- InAl3P3As [Pm, #6]: MS2 hole mass (harmonic mean over directions) 0.403 m_e